DFT results

| crystal | space group | case | functional | substitution energy [eV] |
|---|---|---|---|---|
| KNaPdSe₂ | Cmc2₁, #36 | Fe dopant on a Pd site (Fe_Pd), substitution level 1/6 | r²SCAN | 0.59 |